First-principles data

Compound & Case & Functional & Remark & Bader charge on that N atom [e] \\
\hline
amorphous indium gallium oxide (1:5 In:Ga) with one O replaced by N & net charge 0, N-Ga bond distances: 1.89/1.96/1.97 Å & r²SCAN & a learned potential made the glass & -1.13 \\